Simulation summary

At the ωB97M-V//ωB97X-D3(BJ) level, gaseous TiCl3(dmp) (name: trichloro(3-dimethylaminopropyl)titanium) shows an energy change of the anion on relaxation from the neutral geometry of -0.48 eV.
According to r2SCAN, a free-standing wire, 1.02 nm across and running along [0001], of Ta2N (ditantalum nitride) in P-3m1, No. 164 (wire stoichiometry Ta20N10, 30 atoms in the 1D unit cell, temperature 300 K, axial current flow) (remark: not checked against measurements; magnetic here, unlike the bulk, perhaps spuriously; functionals differ widely on its moments) has a Sharvin conductance of 3.84 G₀, a ballistic conductance per unit cross-sectional area of 0.363 ×10¹⁵ S/m², a ballistic conductance per unit area relative to bulk of 0.393, a σ/σ_bulk in the constant relaxation time approximation with τ = τ_bulk of 0.0972 and a majority-spin ballistic conductance fraction G_maj/(G_maj + G_min) of 48 %.
According to transition-state theory on HSE06-D3(BJ)//r2SCAN+rVV10 with a ωB97M-V cluster correction, the reaction O-Ti(OMe)3* + H2O → O-Ti(OH)(OMe)2* + MeOH (co-reactant's ligand exchange; following O-H* + Ti(OMe)4 → O-Ti(OMe)3* + MeOH; the grafted Ti is bonded to one O and one OH of the surface) on hydroxylated α-cristobalite SiO2(101) (single silanols, 4.9 OH/nm²) (simulation box cross-sectional area: 1.63 nm2) (remark: r2SCAN+rVV10 missed its lab check on barriers; the products lie above the transition state) has a base-10 log of the elementary-step rate constant, in s⁻¹, from the adsorbed initial state at 400 °C of 9.2.
According to PBEsol ΔSCF on r2SCAN+rVV10 geometries, a surface Hf atom (bonded to 6 O, and to Cl of the adsorbate; 1.1 Å below the adsorbate-free surface's top heavy atom; Hf-O 1.96 to 2.26 Å, Hf-adsorbate Cl 2.83 Å) beside intact adsorbed SiCl4 on hydroxylated (001) face of monoclinic-phase HfO2 bearing 7.6 bridging OH groups per square nanometer (coverage = 0.95/nm2) (remark: its lab check passed, but had no case like this; its calibration, in a metal, may not carry over; less sure for a transition metal in a compound) has a Hf 4f7/2 core-level binding energy (CLBE, from the surface's pre-adsorption vacuum level, aligned to one measured peak) of 21.01 eV.
At the harmonic transition-state theory on RPBE//rev-vdW-DF2 level, the reaction MoCp(CO)2(NO)* → MoCp(CO)(NO)* + CO* on Mo(321) precovered with 10.8 NH per nm² (1.67 nm² cell) (remark: the surface itself rearranges; an adsorbed state may be short-lived; it may split as it lands; the saddle has no imaginary mode on a rigid slab; an earlier saddle may be higher; may be too fast, as any rise to the separated fragments isn't counted) shows a log10 of the forward rate coefficient in s⁻¹ at 200 °C of -5.0, a log10 of the forward rate coefficient in s⁻¹ at 300 °C of -2.4 and a log10 of the forward rate coefficient in s⁻¹ at 400 °C of -0.5.
At the r2SCAN level, CdS (cadmium sulfide) in P6_3mc, No. 186 (wurtzite phase, under uniaxial tensile stress in the [0001] direction) shows an interatomic distance of the most elongated Cd-S neighbor pair at 12.5% strain in tension of 2.692 Å, an interatomic distance of the most elongated Cd-S neighbor pair at 15% strain in tension of 2.765 Å, an interatomic distance of the most elongated Cd-S neighbor pair at 16.9% strain in tension of 2.840 Å, an interatomic distance of the most elongated Cd-S neighbor pair at 17.5% strain in tension of 2.873 Å, an interatomic distance of the most elongated Cd-S neighbor pair at 18.1% strain in tension of 2.905 Å and an interatomic distance of the most elongated Cd-S neighbor pair at 18.8% strain in tension of 2.946 Å.
According to HSE06 on r2SCAN geometries, an In atom (bonded to 5 O; 2.89 Å from the defect) (the higher in coupling of 2 such) at interstitial H (charge -1; as H on metal; nearest metals In at 1.8 Å, Ga at 2.3 Å, In at 2.9 Å, In at 2.9 Å and In at 3.7 Å) in a-InGaZnO (In:Ga:Zn = 10:1:1) (remark: such values missed their lab check, which had only other elements; a learned potential made the glass; usually not the lowest form at this charge; the sign means little, as η is near 1) has a ¹¹⁵In C_Q of -221 MHz.
According to r2SCAN, an O atom (bonded to 1 In, 1 Ga and 1 Zn; to 1 In, 1 Ga and 2 Zn without the defect; 3.43 Å from the defect) at interstitial H (charge +1; as a hydroxyl; nearest metals Zn at 2.4 Å, Zn at 2.5 Å, Zn at 2.6 Å, Ga at 2.9 Å and Zn at 3.2 Å) in a-InGaZnO (In:Ga:Zn = 2:1:3) (remark: such values missed their lab check; a learned potential made the glass; includes a lasting rearrangement of the glass) has a NQCC C_Q for ¹⁷O of 4.49 MHz and a quadrupolar asymmetry of 0.11.
According to ωB97M-V//ωB97X-D3(BJ), gaseous Ru((CH3)3CNH)F4 has an energy of the quartet relative to the doublet of 35.3 kJ/mol.
According to r2SCAN, a Ga atom (neighbours O at 1.85, 1.94, 1.98 and 2.09 Å; H at 1.69 Å; nearest metal Zn at 2.82 Å; 1.69 Å from the defect) at an O vacancy holding one H (charge 0; as H on metal; the missing O was bonded to 2 In and 1 Zn; nearest metals Zn at 1.9 Å, In at 1.9 Å, In at 2.9 Å, In at 2.9 Å and Ga at 3.2 Å) in a-InGaZnO (In:Ga:Zn = 4:2:3) (remark: not checked against measurements; a learned potential made the glass; this method's Ga and In couplings were 30 to 70% too small in two measured radicals; the isotropic part lacks core polarization; this form is never the stable one in HSE06) has a ⁶⁹Ga Fermi-contact hyperfine constant of 254 MHz, a ⁶⁹Ga hyperfine tensor eigenvalue closest to zero of 239 MHz, an intermediate-magnitude principal component of the gallium-69 hyperfine interaction of 240 MHz and a ⁶⁹Ga hyperfine coupling Azz (largest-magnitude principal value) of 284 MHz.
According to HSE06, O vacancy with added N near the amorphous HfO2/amorphous InGaZn4O7 interface (2.7 Å into the a-InGaZn4O7 from interface 1) (remark: one site in one model; a metastable level; the glass itself may hold the carrier; the defect moves or rebonds away from this site; includes a wider rearrangement of the stack; an unsure charge correction; its depth differs with its charge; this method missed its lab check) has a +4/+3 CTL referenced to the VBM of amorphous InGaZn4O7 of 2.35 eV.
According to DD-PBE0 on HSE06 geometries, an Ir substitutional on Ge (Ir_Ge) in tetragonal germanium dioxide (charge 0, spin 1/2, about D2h symmetry, nucleus: Ge with 6 O at 1.86 to 1.91 Å, 3.46 Å from the atom with the most spin, mean of 4 alike) (remark: the isotropic part lacks core polarization) has an isotropic ⁷³Ge hyperfine constant of 1.96 MHz and a ⁷³Ge dipolar hyperfine constant T (A∥ = a_iso + 2T) of 0.03 MHz.
According to RPBE//rev-vdW-DF2, the surface reaction NH2* → NH* + H* on CsCl-type RuSi (110), Ru/Si-terminated, carrying 14.4 Si per nm² beforehand (slab area 0.97 × 10⁻¹⁴ cm² per cell) (remark: the surface itself rearranges) has an activation energy (Ea) relative to the adsorbed reactant state of 0.93 eV and a reverse activation barrier from the separately adsorbed products of 1.02 eV.
According to optB88-vdW on rev-vdW-DF2 geometries, an ordered monolayer of the carboxylic acid C3H6O2 (R-COOH → RCOO* + ½ H2, R = ethyl) on bare (110) surface of NiAl (surface density 3.46 molecules per nm², 2 in each cell) (remark: this kind of calculation missed its lab check; such changes were mostly too negative; noisy by about 0.05 eV) has a change in work function after coating (Δφ) of -1.69 eV.
According to r2SCAN, Be on Si's site next to Mg on Si's site in 4H-SiC in P63mc (on the hexagonal site of Si and the hexagonal site of Si, net spin 1 μB at charge -1 and 0 μB at charge -2, in a metastable form at charge -2) (remark: the spin is unsure; such barriers missed their lab check, and real ones can be far lower) has a Marcus barrier for conduction-band electron capture by the -1 charge state of 2.31 eV, a hole capture barrier Eb (classical, CCD, initial charge state q = -2) of 0.94 eV and a ΔEb for h⁺ capture (Marcus), initial charge state -2 of 0.36 eV.
According to r2SCAN, a near-interface O_i at the GaN(0001)/Al2O3 interface (0.1 Å into the amorphous Al2O3 from interface 2, the N face, (000-1), of GaN against Al2O3, bonded to 3 Al at charge 0, bonded to 3 Al at charge -2) (remark: one site in one model; shallow levels aren't counted; includes a wider rearrangement of the stack; the defect moves or rebonds away from this site; its depth differs with its charge) has a q(EF = E_VBM), GaN of 0.00 e and a stable defect charge state at EF = EC of GaN of -2 e.
According to PBEsol + Kubo-Greenwood, amorphous-phase Mo36Si24O40 (quenched from the melt, no thermal motion) (remark: the same calculation in r2SCAN missed its lab check on glasses; the true value may be far higher, owing to localization; glasses richer in Si come out far too low; its elements have begun to separate, so it may depend on the cell's size; a learned potential made the glass) has a ρ0 of 541 μΩ cm.
According to rev-vdW-DF2, an ordered monolayer of the amine C4H11N (R-NH2 → RNH2*, R = butyl) on clean β-Ga2O3(010) (surface density 2.91 molecules per nm², 2 in each cell) (remark: this kind of calculation missed its lab check; such changes were mostly too negative; includes a rearrangement of the surface) has a work function shift relative to the uncoated surface, from the vacuum potential step in the absence of band bending of -1.73 eV.
At the r2SCAN ΔSCF on r2SCAN+rVV10 geometries level, a C atom (bonded to 2 F, and to O of the surface) of intact adsorbed CF2 on hydroxylated MgO(111), with 13.1 bridging OH per nm² (coverage 1.09 per nm²) (remark: not checked against measurements; at best metastable, as a reacted form is lower) shows a ΔBE(C 1s) vs. gas-phase CF2 (reference C bonded to 2 F) of -6.69 eV, a C 1s XPS shift due to initial-state effects, relative to C with 2 bonded F neighbors in CF2 vapor of -4.08 eV and a final-state term of ΔBE(C 1s) vs. gas-phase CF2 (reference C bonded to 2 F) of -2.61 eV.
At the optB86b-vdW on r2SCAN geometries level, vacancy-assisted Pt migration in NbSi2 (niobium disilicide) in P6_222, No. 180 (substitutional on the Si site, paired with a Si vacancy, chemical potentials limited by the elemental phases or spontaneous vacancy formation, competing compounds neglected) (remark: the same calculation in r2SCAN missed its lab check; diffusion in real samples may be far faster) shows a Nb-rich activation energy for diffusion via equilibrium vacancies of 2.16 eV and a Si-rich activation energy for diffusion via equilibrium vacancies of 2.95 eV.
According to PBEsol on HSE06 geometries, the F–N complex (F_O–N_O) in anatase titanium dioxide (q = +1, S = 1/2, approximate Cs symmetry) (remark: this charge is never the stable one) has a total spin-up minus spin-down population of the F atoms of 0.00 electrons, a total spin-up minus spin-down population of the N atoms of 0.74 electrons, a total spin-up minus spin-down population of the O atoms of 0.27 electrons and a total spin-up minus spin-down population of the Ti atoms of -0.02 electrons.
According to DD-PBE0 on HSE06 geometries, the Al–Ca complex (Al_Ga–Ca_Ga) in GaN (gallium nitride) (charge +1, spin 1, about C1 symmetry, nucleus: Ga with 4 N at 1.91 to 1.98 Å, 4.07 Å from the atom with the most spin) has a ⁶⁹Ga quadrupolar coupling constant CQ of 23.3 MHz and a ∫(ρ↑ − ρ↓) dV over the atom's Voronoi cell of -0.004 electrons.
At the optB88-vdW//rev-vdW-DF2 level, the reaction SiF3* → SiF2* + F* on Si/Ti-terminated Ti5Si3(0001) (remark: not checked against measurements; the program warned about an electronic state) shows a reaction energy relative to isolated adsorbed species, without coadsorbate interactions of -0.89 eV.
According to r2SCAN, an Au substitutional on Zn (Au_Zn) in zinc-blende ZnS in F-43m, No. 216 (ground-state structure at each charge state q) (remark: not checked against measurements) has an acceptor ionization energy (1−/0) of 0.71 eV, a d(ET − EV)/dp, 0/-1 level of -1 meV/GPa and a pressure coefficient of the depth of the (0/-1) charge transition level below the conduction band edge of 60 meV/GPa. Experimentally, ZnS (phase not stated) has a defect level above the valence band of 1.22 eV (for Au, singly charged activator (acceptor), optical).
According to ωB97M-V//ωB97X-D3(BJ), the gas-phase dissociation Hf(NMe2)3(OAc)⁺ → Hf(NMe2)3 + OAc⁺ (rearranged) (remark: not checked against measurements) has a ΔE_diss(0 K) of 6.82 eV.
According to HSE06, a Cu interstitial (Cu_i) in corundum (alumina) (overall spin moment 0 μB when the defect charge is +1, 1 μB when it is 0) (remark: one charge is never the lowest (negative U)) has a ΔQ (+1/0) of 3.30 amu^½ Å and a largest single-atom relaxation between charge states +1 and 0 of 0.34 Å.
At the PBEsol on r2SCAN geometries level, an Zn atom dissolved interstitially in amorphous Zr2Al2O7 (charge state +1, EF at midgap, averaged over the lowest-energy site of each cell) (remark: not checked against measurements; a learned potential made the glass; charge or spin leaves the guest in some cells) shows a heat of solution relative to bulk Zn of 1.13 eV and a formation energy with μ_Zn set to the energy of an isolated Zn atom of -0.45 eV.
At the HSE06 level, Sr on La's site next to Y on La's site in hexagonal La2O3 in P-3m1 (charge 0, spin 1/2, about C1 symmetry, nucleus: La with 7 O at 2.32 to 2.79 Å, 4.77 Å from the atom with the most spin) (remark: a lower, rearranged state exists; the isotropic part lacks core polarization) shows an isotropic part of the ¹³⁹La hyperfine tensor of 8.74 MHz and an axial component T of the ¹³⁹La A-tensor (A∥ = a_iso + 2T) of 4.76 MHz.
At the transition-state theory on r2SCAN+rVV10 with PBEsol's prefactor level, one adsorbed chromium atom at a step with a triangular microfacet (B type) on the (111) surface of rhodium (remark: this method missed its lab check on barriers; the slab's magnetism may be an artefact) shows a hopping rate per path for step descent at 25 °C of 800 s⁻¹, a hopping rate per path for step descent at 100 °C of 62000 s⁻¹, a hopping rate per path for step descent at 250 °C of 8.8e+06 s⁻¹ and a hopping rate per path for step descent at 400 °C of 1.4e+08 s⁻¹.
According to r2SCAN-D4//ωB97X-D3(BJ), the formation of Rh(PF3)4 and H2 from RhH(PF3)4 and a free H atom via gas-phase abstraction (remark: the same calculation in ωB97M-V missed its lab check on transition metals' reaction enthalpies) has an enthalpy of reaction at 298 K of -114.4 kJ mol⁻¹.
At the rev-vdW-DF2 level, an ordered monolayer of the thiol C6H5F9S (R-SH → RS* + ½ H2, R = 1H,1H,2H,2H-perfluorohexyl) on bare (110) surface of RuAl (surface density 2.66 molecules per nm², 1 in each cell) (remark: r2SCAN+rVV10's magnetism here may be an artefact) shows a number of gauche defects in the tails of 0 per cell, a mean number of surface anchoring bonds of 2 per molecule and an average S(molecule)–Ru(surface) bond distance of 2.33 Å.
According to r2SCAN, an O atom (bonded to 3 Ga; 3.21 Å from the defect) at an O vacancy holding two H (charge 0; as two H on metals; the missing O was bonded to 1 In, 1 Ga and 2 Zn; nearest metals Zn at 1.9 Å, Zn at 2.0 Å, In at 2.2 Å, Ga at 2.3 Å and Ga at 3.6 Å) in a-InGaZnO (In:Ga:Zn = 1:4:1) (remark: not checked against measurements; a learned potential made the glass; includes a lasting rearrangement of the glass; with the core hole its sign may differ) has an initial-state oxygen 1s core-electron binding energy minus its mean value in the film without defects of 0.41 eV and an O 1s binding energy shift without final-state effects, relative to the same atom in the absence of the defect of 0.24 eV.